{"compound": "perovskite SrTiO3", "system": "(110) film at +1% biaxial strain, space group Cc, pseudocubic axes a ≤ b", "method": "LDA", "remark": "not checked against measurements; the cell is polar, so this may be a frozen ferroelectric's response; omits the quantum motion that keeps real SrTiO3 non-polar", "ionic contribution to the polarization based on formal charges [μC/cm²]": 9.1}
{"compound": "perovskite SrTiO3 with 1 La for Sr and 1 Al for Ti in 4 formula units", "system": "lowest arrangement found, (111) film at +2% biaxial strain, space group P1, pseudocubic axes a ≤ b ≤ c", "method": "GGA-PBEsol", "remark": "not checked against measurements; functionals disagree on how polar it is; for one orientation of the dopants; the cell is polar, so this may be a frozen ferroelectric's response; omits the quantum motion that keeps real SrTiO3 non-polar; includes local shifts around the defects", "ionic contribution to the polarization based on formal charges [μC/cm²]": 8.4}